{"compound": "yttrium niobate", "space_group": "C2/m", "method": "HSE06", "energy of formation [eV per atom]": -3.30}
{"compound": "CeSeH", "space_group": "P6_3/mmc", "method": "r²SCAN", "energy of formation [eV per atom]": -1.62}
{"compound": "IrRh", "space_group": "P-6m2", "method": "HISS", "volume [Å³ per atom]": 13.6}
{"compound": "Mg2NiN2", "space_group": "C2/m", "system": "(001)-plane biaxial strain: +3%", "method": "r2SCAN+rVV10", "calculated band gap [eV]": 0.00}